First-principles data

Co4Hf3Ge4 [Immm], neutral C in an interstitial position, periodic cell with 33 atoms by HSE06 → mean density of states in a window of roughly ±0.4 eV centred on EF 0.353 states/eV per atom
orthorhombic dicobalt silicide, Pd-on-Co substitution (site 2 of 2), 1/16 substitution by PBEsol → mean density of states in a window of roughly ±0.4 eV centred on EF 0.951 states/eV per atom, spin polarisation of the electronic states near the Fermi level -7.31 %, total spin magnetic moment of the cell 4.194 Bohr magnetons, largest local magnetic moment (spin contribution) 0.416 Bohr magnetons
Rh8PbGe5Si2 [P1], middle pair by HSE06 → mean density of states in a window of roughly ±0.4 eV centred on EF 0.323 states/eV per atom
Bi2Zn2Ba [P-3m1] by r2SCAN+SOC → mean density of states in a window of roughly ±0.4 eV centred on EF 0.107 states/eV per atom